{"compound": "KSn4P3O12", "space_group": "R3c", "system": "+1.2% biaxial strain parallel to (0001)", "method": "DFT-PBE", "remark": "doubtful: the result may have an error that comes from the set-up or the analysis", "effective mass of electrons [m_e]": 1.41}